Computed values

the reaction Ir(Me-amd)(CO)2* → Ir(CH3NC(CH3)NCH2)(CO)2* + H* on Ir(111) precovered with 6.2 CN per nm² (1.61 nm² cell, Me-amd: N,N'-dimethylacetamidinate) was studied in rev-vdW-DF2 (remark: this method missed its lab check on clean surfaces' barriers; the layer rearranges into a higher form than its reference, and a lower one may exist; the search may have missed a lower arrangement of the layer; the top lies below the separated reactants or products), where its forward activation barrier from the adsorbed reactant equals 0.89 eV, its activation energy of the reverse reaction from the separately adsorbed products equals -0.06 eV and its ETS relative to the gas-phase reactant equals -2.84 eV.

a Ge dangling bond (backed by two Ge and one Si) with added Cl near the interface of SiO2 on relaxed Si0.25Ge0.75(001) (0.5 Å into the Si0.25Ge0.75 from interface 2) was studied in HSE06 (remark: one site in one model; the site was built around H, so may be tight; a lower structure may be missing; not checked against measurements), where its dissociation energy for release of a free Cl atom, defect charge q = 0 in both initial and final states equals 3.35 eV, its energy cost of removing the bound Cl as a free atom with the Fermi energy at the valence band edge Ev of Si0.25Ge0.75 equals 3.35 eV, its chlorine binding energy referenced to the isolated atom (Fermi energy at the center of the Si0.25Ge0.75 bandgap, positive if favorable) equals 3.27 eV and its binding energy relative to an isolated Cl atom with the Fermi level at the conduction band minimum of Si0.25Ge0.75 (positive = bound) equals 2.86 eV.

Vacancy-assisted Sb migration in rhodium aluminide (space group Pm-3m, #221) (starting from Sb on Rh's site and a vacancy of Rh, whose lowest pair has Sb moved to Al's site) was studied in r2SCAN (remark: this method missed its lab check; may not be converged with the cell's size; an upper bound), where its extrinsic diffusion activation energy (fixed vacancy concentration) equals 3.10 eV.

the gas-phase protolysis NbH3Cp2 + N2H4 → NbH2(NH2NH)Cp2 + H2 was studied in PW6B95-D3(BJ) on a saddle from the learned potential OrbMol-v2 (remark: not checked against measurements; DFT didn't confirm this saddle), where its singlet TS electronic energy with respect to the isolated reactants equals 190.3 kJ mol⁻¹.

Within ωB97X-D3(BJ), gaseous WCl5(NMe3)⁻ (triplet, anion of: pentachloro(trimethylamine)tungsten) is found to have a max. Hirshfeld spin on any one Cl atom of 0.13 and a Hirshfeld α−β population on the NMe3 ligand of 0.05.

Within PBEsol, Ni2Si (space group Pnma) (Co2Si-type structure, axes b < a < c, in tension along [100], other stresses relaxed) is found to have a true axial stress σt under 1% tensile strain of 1.61 GPa, a true axial stress σt under 2.5% tensile strain of 3.47 GPa, a true axial stress σt under 5% tensile strain of 5.39 GPa, a true axial stress σt under 6.2% tensile strain of 5.81 GPa, a true axial stress σt under 6.9% tensile strain of 5.93 GPa and a true axial stress σt under 7.5% tensile strain of 5.95 GPa.

Within HSE06, a pair made of a S-on-O substitution and a Ca-on-Hf substitution in monoclinic hafnia (space group P21/c, #14) (in its lowest form at each charge) (remark: its two charges lie on unlike sites or axes; not checked against measurements) is found to have an E(0/+2) - E_VBM of 1.95 eV, a pressure coefficient of the (+2/0) charge transition level with respect to the valence band edge of 1 meV/GPa and a d(EC − ET)/dp, +2/0 level of 0 meV/GPa.

The band of the O-H stretch of weakly hydrogen-bonded OH bonded to Si (3 modes per cell) at the reacting site after the step O-SiMe3* + SiCl4 → O-SiCl3* + SiMe3Cl (earlier: SiMe3(NMe2) binds at O-H and loses NMe2 as HNMe2) on α-cristobalite SiO2(101) with a single-silanol density of 4.9 nm⁻² (1.6 nm² cell) was studied in r²SCAN+rVV10 (remark: such values missed their lab check in r2SCAN+rVV10; the product may have lower forms; rough for a hydrogen-bonded group), where its anharmonic frequency (Morse estimate) equals 3565 cm⁻¹.

A pair made of a Mo-on-In substitution and an Al-on-In substitution in bixbyite indium(III) oxide (charge +1, spin 1, on the In site with 6 O at a mean 2.18 Å and the In site with 6 O at a mean 2.19 Å, about C1 symmetry, nucleus: Mo with 6 O at 2.01 to 2.17 Å, part of the defect and with the most spin) was studied in r²SCAN on HSE06 geometries (remark: transition-metal guests' couplings missed their lab check; the orbital term is left out, and may be large), where its ⁹⁵Mo Fermi contact coupling equals 74.7 MHz and its molybdenum-95 axial hyperfine coupling b (A∥ = a + 2b) equals -9.21 MHz.

Within PBEsol at r²SCAN's lattice, a pair made of a vanadium-on-Si substitution and a Mg-on-Si substitution in 4H-silicon carbide (4H polytype, charge -2, C1 symmetry, local vibrational mode: the 3rd highest of 4, mostly of atoms other than the defect's Mg, in a phonon gap) (remark: its lab check passed, but had no case like this) is found to have a harmonic wavenumber of 685 cm⁻¹.

the reaction of the F⁻ anion with Ti(OH)3–OTi(OH)3 (model compound for TiO2) that cleaves the Ti–O linkage in water (1 further explicit water, etchant at 1 mol/L, an alternative to the lowest path found, a path on which the metal first binds the new group) was studied in ωB97M-V/SMD//B3LYP-D4 (remark: this method missed its lab check; the metal has fewer neighbors than in many solids, so may react far more easily than its film; the metal may hold too few waters; with so few waters the barrier may be far off; ωB97M-V's barriers on metals are below measured ones; forms with a further bridge, which can be much lower, were left out), where its activation free energy at 25 °C (largest rise from the reactants or any earlier minimum) equals 56.0 kJ mol⁻¹.

Within r²SCAN ΔSCF on r²SCAN+rVV10 geometries, a surface O atom (bonded to Zn, and to Cl of the adsorbate; accepting an H bond from O; 0.7 Å above the adsorbate-free surface's top heavy atom) beside reacted Cl2 (split into Cl (on Zn) and Cl (on O and Zn)) on hydroxylated wurtzite ZnO(0001), with 5.6 bridging OH per nm² (coverage 0.92 per nm²) (remark: its lab check passed, but had no case like this; the slab has an unscreened polarization field; the slab's own field lowers the top's lines by roughly 0.2 eV against the substrate's; other products may be lower; less sure, as electrons probably drifted into a level that the hole pulls down) is found to have an O 1s core ionization energy (relative to the vacuum level of the surface with no adsorbate, calibrated using one experimental peak) of 534.58 eV and an O 1s binding energy shift relative to the substrate peak of 1.31 eV.

Within ωB97M-V/SMD//B3LYP-D4, the Y-O bond-breaking step in the wet etch of Y(OH)2(H2O)-OSi(OH)3 (cluster model of Y silicate) by aqueous H2O2 (O-O bond retained) (3 further explicit waters, etchant at 1 mol/L, a path on which the metal first binds the new group) (remark: this method missed its lab check; the metal has fewer neighbors than in many solids, so may react far more easily than its film; the metal may hold too few waters; ωB97M-V's barriers on metals are below measured ones; forms with a further bridge, which can be much lower, were left out) is found to have an activation free energy at 25 °C (largest rise from the reactants or any earlier minimum) of 34.9 kJ mol⁻¹ and a log10 k (Eyring, per bond, k in s⁻¹, 25 °C, 1 M etchant) of 6.7.

Within r²SCAN+rVV10, the band of the Ge-S stretch of SH bonded to Ge (2 modes per cell) at the reacting site before the step S-H* + SiMe3(NMe2) → S-SiMe3* + HNMe2 on Ge(100)-2×1 saturated with one SH and one H per dimer (SH groups aligned on one side of the row) (1.3 nm² cell) (remark: not checked against measurements) is found to have an IR band intensity per simulation cell (electric field along the surface normal) of 11 km/mol.

Within HISS, interstitial O in amorphous In-Ga oxide (In:Ga = 1:2) (Fermi level at the conduction band minimum, against ½O2) (remark: a learned potential made the glass; not checked against measurements, and a related check on crystals missed) is found to have a site-to-site standard deviation of the formation energy in charge state -2 of 0.34 eV.

the reaction SiH3Cl* → SiH3* + Cl* on Si-terminated NbSi2(10-12) precovered with 13.7 Si per nm² (1.53 nm² cell) was studied in harmonic transition-state theory on RPBE//rev-vdW-DF2 (remark: the layer has a lower arrangement that the search missed; the reactant is unbound in this method, so this means little), where its 200 °C forward rate constant, log10(k/s⁻¹) equals 5.3, its 300 °C forward rate constant, log10(k/s⁻¹) equals 6.4 and its 400 °C forward rate constant, log10(k/s⁻¹) equals 7.3.